First-principles data

Formula, Symmetry, Functional, Result, lab value
stannite Cu₂HgSiTe₄, -, HSEsol, calculated lowest direct bandgap 0.90 eV; theoretical density 6.61 g cm⁻³; energy relative to competing phases -20 meV/atom, "density 6.551 g/cm³ (stannite, 300 K, X-ray)"
tetragonal VFe₆Co, "I4/mmm, no. 139", r2SCAN, shear modulus of elasticity 101 GPa; Young's modulus 255 GPa, -
In4SeS3, Pm, r²SCAN+rVV10, shear modulus of elasticity 21 GPa; Young's modulus 53 GPa, -
hexagonal TiBeB, "P6₃/mmc, no. 194", r2SCAN, magnetic moment per atom 0.00 Bohr magnetons per atom, -
FeNbO4, C2/m, r²SCAN+U, bulk elastic modulus 177 GPa, -
γ-Fe₂SiO₄, "Fd3̄m, no. 227", r²SCAN+U, bulk elastic modulus 200 GPa, "bulk modulus 196 GPa (spinel, single crystal, static compression XRD)"
cubic TiNbRu₂ (111), "Pm3̄m, no. 221", r2SCAN, surface energy γ 2.63 J/m2, -
rhombohedral ThB₂N, "R3̄m, no. 166", PBEsol, shear modulus of elasticity 131 GPa; Young's modulus 323 GPa, -